DFT results

hydroxylated (101) face of α-cristobalite (SiO₂) bearing 4.9 Q³ silanols per nm², etch step (*CH2)SiF3 + HF(g) + H2O(g) → *CH3 + H2O(g) + SiF4(g) (HF breaking the last Si-C back bond, with H2O as the proton's relay), 1.63 nm² surface cell | r2SCAN+rVV10 | HOMO level of the slab before the etch step (E_vac = 0): -8.29 eV | vacuum-referenced lowest unoccupied eigenvalue of the slab prior to the step: -1.57 eV | dipole change Δμ per cell along the outward surface normal (TS minus starting surface): -0.16 e Å